Relaxed structures from a DFT study of interstitial H near the interface of SiO2 on relaxed Si0.25Ge0.75(001)

They can include metastable forms and reference structures, such as a clean host or a free molecule. Learned potentials proposed many of the starting structures, and made any amorphous part.

A periodic cell (Ge140H9O144Si132, net moment 1 μB), relaxed in HSE06:
425
Lattice="11.2212 11.2212 0 -11.2212 11.2212 0 0.0683 0.5976 30.4881" pbc="T T T"
O -0.68 5.598 0.093
O -0.485 16.858 0.063
O -0.082 0.315 0.343
O -0.072 11.546 0.365
Ge 1.659 7.421 0.473
O -5.819 9.307 0.471
O 5.396 9.294 0.451
O -7.622 11.129 0.458
O 3.596 11.111 0.455
Ge -4.532 12.401 0.496
Ge 6.679 12.398 0.496
Si 4.781 4.827 0.724
Si -4.526 6.391 0.743
Si 4.83 16.042 0.732
Si -4.527 17.595 0.708
Si 0.977 1.478 0.806
Si -1.128 10.379 0.814
Si 10.068 10.393 0.809
Si 0.988 12.712 0.807
Si -1.467 15.803 0.842
Si -1.586 4.51 0.889
Ge 2.141 19.093 1.143
Si -5.33 8.377 1.734
Si 5.896 8.367 1.709
Si -8.455 11.594 1.823
Si 2.773 11.598 1.817
Ge 2.899 5.826 1.876
Ge -5.547 14.16 1.921
Ge 5.686 14.155 1.94
Ge 2.973 16.973 1.941
Ge 0.101 8.648 1.954
Ge -2.868 11.416 2.025
Ge 8.344 11.427 2.032
Ge 0.025 19.909 2.006
Ge -0.159 3.047 2.094
Ge -0.134 14.29 2.092
Ge -2.897 5.758 2.336
Ge -2.86 16.988 2.278
Ge 1.462 4.407 3.332
Ge -6.882 7.258 3.329
Ge 4.297 7.282 3.272
Ge -4.15 9.825 3.326
Ge 7.067 9.818 3.316
Ge -9.642 10.043 3.334
Ge 1.589 10.029 3.306
Ge -7.049 12.837 3.327
Ge 4.174 12.835 3.33
Ge -1.354 7.285 3.426
Ge 1.471 15.614 3.372
Ge -1.505 1.618 3.516
Ge -1.502 12.849 3.49
Ge -4.17 15.425 3.544
Ge -1.375 18.498 3.458
Ge 7.029 15.417 3.599
Si -8.302 8.623 4.75
Si 2.92 8.633 4.747
Ge -5.625 11.314 4.681
Ge 5.601 11.313 4.68
Ge 0.05 11.381 4.726
Ge 0.043 0.175 4.766
Si 2.836 3.017 4.763
Ge -5.603 5.753 4.833
Ge 0.039 5.791 4.776
Ge 5.597 5.763 4.755
Si -2.731 8.62 4.841
Si 2.85 14.227 4.787
Ge 0.044 17.015 4.792
Si 8.476 8.631 4.852
Si -2.771 2.947 4.997
Si -2.774 14.174 4.977
Si 4.2 4.382 6.149
Ge 1.484 7.23 6.122
Si 4.24 9.984 6.15
Ge 1.446 12.816 6.143
Ge 1.486 18.456 6.138
Ge 1.444 1.619 6.152
Si -1.348 4.39 6.206
Ge -4.125 7.173 6.178
Ge 7.063 7.174 6.15
Si -6.984 9.98 6.15
Si -1.345 10.001 6.157
Si 9.867 10.004 6.174
Ge -4.217 12.717 6.179
Ge 7.005 12.711 6.19
Si -1.354 15.607 6.2
Si 4.201 15.593 6.186
Ge -5.58 8.604 7.542
Ge 5.633 8.603 7.543
Ge -8.364 11.386 7.547
Ge -5.623 14.195 7.543
Ge 0.039 3.002 7.585
Ge -2.734 5.768 7.603
Ge 2.841 5.779 7.555
Ge 0.038 8.609 7.557
Ge -2.744 11.354 7.572
Ge 2.858 11.379 7.553
Ge 8.471 11.351 7.588
Ge 0.035 14.21 7.572
Ge 5.601 14.184 7.563
Ge -2.755 16.99 7.58
Ge 2.834 16.996 7.571
Ge 0.03 19.83 7.565
Ge -1.374 1.586 8.995
Ge 1.458 4.375 9.007
Ge -6.99 7.206 8.976
Ge -1.369 7.211 9.016
Ge 4.227 7.205 8.976
Ge -9.758 9.98 9.001
Ge -4.154 9.96 8.993
Ge 1.465 9.975 9.003
Ge 7.061 9.955 9
Ge -7.008 12.814 9.007
Ge -1.376 12.805 8.991
Ge 4.211 12.806 9.018
Ge -4.163 15.557 8.983
Ge 1.448 15.584 9.006
Ge 7.064 15.555 8.991
Ge -1.387 18.427 9.006
Si -2.744 2.97 10.394
Ge 0.016 5.753 10.41
Si -8.36 8.588 10.394
Si -2.781 8.595 10.399
Si 2.861 8.586 10.4
Ge -5.569 11.389 10.396
Ge 0.033 11.383 10.412
Ge 5.648 11.381 10.406
Si -8.369 14.223 10.406
Si -2.747 14.193 10.388
Si 2.847 14.219 10.409
Ge -5.604 16.982 10.374
Ge 0.002 16.967 10.401
Ge 5.618 16.98 10.375
Si -2.786 19.812 10.402
Ge 0.033 22.605 10.413
Si -6.974 9.97 11.742
Si -1.406 9.969 11.737
Si -1.408 21.19 11.735
Si -1.388 4.335 11.772
Ge -4.188 7.184 11.77
Ge 1.464 7.16 11.772
Si 4.246 9.966 11.752
Ge -9.757 12.839 11.8
Ge -4.133 12.823 11.793
Ge 1.462 12.836 11.803
Ge 7.088 12.82 11.796
Si -6.999 15.597 11.766
Si -1.394 15.555 11.773
Si 4.219 15.596 11.764
Ge -4.191 18.405 11.774
Ge 1.457 18.379 11.759
Ge -2.792 5.721 13.14
Ge -0.036 8.55 13.09
Ge -8.306 11.388 13.142
Ge 2.913 11.386 13.148
Ge -2.794 16.944 13.144
Ge -0.036 19.771 13.085
Ge 0.023 3.015 13.223
Ge 2.838 5.716 13.214
Ge -5.636 8.579 13.184
Ge 5.586 8.577 13.193
Ge -2.728 11.366 13.185
Ge 8.493 11.364 13.187
Ge 0.019 14.235 13.223
Ge -5.56 14.282 13.162
Ge 5.658 14.281 13.161
Ge 2.831 16.938 13.208
Ge 1.4 9.961 14.417
Ge 1.401 21.183 14.411
Ge -1.381 7.086 14.544
Ge -1.383 18.313 14.546
Ge 4.137 7.2 14.643
Ge -4.129 9.915 14.569
Ge 7.093 9.917 14.577
Ge -6.878 12.828 14.571
Ge -1.377 12.822 14.64
Ge 4.342 12.829 14.574
Ge 9.846 12.822 14.638
Ge 4.134 18.422 14.634
Ge 1.455 4.343 14.73
Ge 1.451 15.566 14.728
Ge -4.217 15.682 14.684
Ge 7.004 15.683 14.68
Si -2.716 8.513 15.921
Si 2.657 8.605 15.928
Ge 0.095 11.344 15.946
Si -2.713 19.74 15.932
Si 2.656 19.827 15.922
Ge 0.099 22.567 15.942
Ge -5.462 11.363 15.982
Ge 5.759 11.367 15.989
Si -8.323 14.094 16.039
Si 2.893 14.095 16.039
Si -2.792 14.241 15.993
Si 8.429 14.241 15.991
Ge 0.014 5.814 16.132
Ge 5.569 5.924 16.142
Ge 0.01 17.037 16.132
Ge 5.566 17.148 16.136
Ge -7.447 10.38 17.027
Ge 3.773 10.382 17.03
Si -0.912 9.502 17.082
Si -9.167 12.09 17.117
Si 2.05 12.091 17.118
Si -0.91 20.736 17.094
Si 0.821 19.057 17.25
Si 0.823 7.831 17.256
Si -4.012 12.768 17.329
Si 7.21 12.776 17.337
Si -4.158 7.38 17.428
Si 7.063 7.38 17.431
Si -6.95 15.518 17.379
Si 4.269 15.521 17.376
Ge -1.31 4.202 17.49
Ge -1.313 15.425 17.496
H -0.291 3.158 17.969
H -0.291 14.384 17.974
O -2.809 12.121 18.274
O 8.409 12.135 18.29
O -3.467 6.266 18.378
O -3.468 17.492 18.389
O 3.301 5.072 18.496
O -4.724 8.534 18.465
O 6.492 8.538 18.461
H -7.243 10.027 18.498
H 3.972 10.03 18.501
Si -5.674 13.887 18.532
Si 5.543 13.893 18.535
O 3.302 16.299 18.494
O -1.357 9.919 18.613
O -1.339 21.171 18.626
O -9.36 12.045 18.775
O 1.858 12.046 18.776
O 1.005 7.714 18.907
O 1.009 18.937 18.899
O -6.863 12.842 18.974
O 4.356 12.841 18.966
Si -2.334 5.495 19.228
Si -2.335 16.72 19.237
Si -2.217 11.068 19.349
Si 9.003 11.084 19.366
O 0.899 5.232 19.649
Si -8.297 12.82 19.718
Si 2.924 12.821 19.715
O 0.904 16.457 19.653
Si 2.386 4.634 19.758
O -1.277 6.6 19.787
Si 2.391 15.858 19.758
O -1.273 17.822 19.79
O 2.276 3.054 19.86
Si 6.652 9.158 19.949
O 2.279 14.278 19.857
O -4.985 14.394 19.905
O 6.212 14.401 19.918
Si 0.322 6.71 19.977
Si -4.565 9.157 19.952
O -3.516 10.377 20.028
O 7.705 10.375 20.028
Si 0.327 17.936 19.972
O -1.228 11.796 20.424
O -3.068 4.817 20.51
O -6.009 9.691 20.484
O 5.208 9.691 20.483
O 9.967 11.826 20.456
O -3.07 16.046 20.524
O -4.07 8.02 21.012
O 7.142 8.016 21.004
Si -4.514 15.475 20.985
Si 6.708 15.483 20.986
O -5.643 16.628 21.047
O 5.592 16.648 21.054
O 2.986 5.141 21.154
O -8.043 12.225 21.18
O 3.18 12.226 21.177
O 2.998 16.36 21.153
O 3.992 7.514 21.291
O 3.989 18.74 21.287
O 0.663 7.154 21.488
O 0.676 18.396 21.475
Si 4.229 5.975 21.712
Si -6.791 9.005 21.734
Si 4.427 9.004 21.734
Si 4.234 17.204 21.712
Si -0.655 11.423 21.899
Si 10.557 11.463 21.929
O -1.131 9.902 22.133
O -8.086 9.839 22.192
O 3.134 9.84 22.192
O -10.277 11.448 22.172
O 0.948 11.454 22.178
O -1.171 21.174 22.168
Si -8.67 11.347 22.368
Si 2.557 11.351 22.369
O -4.389 14.695 22.38
O 6.845 14.715 22.386
Si -4.281 8.015 22.619
Si 6.929 8.003 22.611
O -5.673 8.818 22.918
O 5.547 8.82 22.917
O -1.374 12.387 22.963
O 9.904 12.466 23.005
Si 0.508 6.904 23.073
Si 0.507 18.13 23.055
O -4.334 6.504 23.171
O -4.367 17.71 23.152
O 4.209 5.812 23.319
O -0.196 16.708 23.339
O 4.214 17.046 23.319
O -0.196 5.489 23.39
O -3.064 8.697 23.383
O 8.152 8.663 23.38
Si -1.539 9.145 23.488
Si -1.555 20.363 23.496
O -0.466 7.991 23.738
O -0.467 19.219 23.717
O 1.933 6.997 23.81
O -8.145 11.866 23.808
O 3.094 11.876 23.803
O 1.924 18.211 23.807
Si -4.67 14.25 23.899
Si 6.568 14.274 23.906
O 5.196 13.447 24.059
O -6.059 13.456 24.056
O -1.491 14.667 24.095
O -1.372 3.464 24.327
Si -1.939 13.147 24.26
O -3.55 13.17 24.334
O 7.719 13.234 24.342
Si 9.329 13.184 24.328
Si 3.205 6.292 24.494
Si -1.14 16.156 24.523
Si 3.203 17.52 24.491
Si -1.093 4.997 24.639
Si -4.059 17.134 24.637
Si -4.055 5.93 24.662
O -2.456 5.841 24.831
O -1.518 10.101 24.753
O -4.645 15.624 24.781
O 6.562 15.647 24.788
O -2.454 17.061 24.765
O -1.554 21.293 24.779
Si -7.159 12.597 24.867
Si 4.084 12.6 24.866
O 2.785 5 25.348
O 2.794 16.228 25.35
O 3.925 18.603 25.441
O 3.94 7.36 25.452
O -1.386 12.488 25.636
O -4.704 6.986 25.718
O 9.819 12.454 25.686
O -8.047 13.65 25.698
O 3.201 13.658 25.696
O -4.688 18.186 25.707
O -6.482 11.576 25.944
O 4.758 11.568 25.935
O -0.349 16.106 25.916
O -0.269 5.13 26.013
Si 10.219 10.924 25.989
Si -0.975 10.958 25.965
O 0.636 10.822 26.091
O 0.608 21.998 26.111
Si 3.197 3.866 26.408
Si -6.042 7.592 26.44
Si 5.203 7.573 26.44
Si 3.203 15.094 26.411
O 5.237 9.142 26.858
O -6.017 9.158 26.865
O -6.596 15.406 27.089
O 4.626 15.412 27.099
Si -6.724 10.584 27.217
Si 4.519 10.566 27.201
O 9.558 10.345 27.347
O -1.621 10.358 27.326
O 2.915 10.397 27.349
O -8.329 10.438 27.385
Si -9.816 11.017 27.504
Si 1.447 11.018 27.483
Si -0.611 16.145 27.493
O 2.153 3.833 27.612
Si -0.51 5.074 27.598
O 2.141 15.066 27.602
O 5.034 6.696 27.79
O -9.93 12.586 27.824
O 1.389 12.581 27.826
O -2.104 16.679 27.843
O 4.992 17.936 27.787
O -2.01 5.582 27.95
O -0.323 14.677 28.142
O 0.423 17.234 28.075
O -0.299 3.557 28.167
Si -6.022 16.369 28.245
Si 5.222 16.393 28.228
O 0.559 6.097 28.27
O 6.784 15.991 28.348
Si 1.154 2.859 28.392
Si 1.169 14.065 28.384
O -4.485 15.905 28.445
O 0.649 10.22 28.641
O 5.037 11.151 28.642
Si -0.917 9.775 28.662
O -6.185 11.159 28.652
Si -0.953 20.971 28.669
O 0.613 21.418 28.654
O -0.89 8.176 28.829
O -0.963 19.366 28.78
Si -3.163 5.441 29.07
Si -3.175 16.616 29.053
Si 0.135 18.271 29.268
Si 0.155 7.099 29.48
H 1.412 18.905 29.567
O 4.443 5 29.664
O -3.691 6.841 29.742
H -3.763 13.557 29.749
H 7.437 13.553 29.743
O 4.517 16.212 29.67
O -3.687 18.032 29.705
O 1.561 2.836 29.946
O -1.707 10.411 29.912
O 9.49 10.37 29.934
O 1.558 14.071 29.943
O -2.442 15.75 30.226
O -2.563 4.49 30.256
Si -6.109 11.339 30.288
Si 5.109 11.331 30.278
H 2.757 20.263 30.314
H 2.737 9.032 30.421
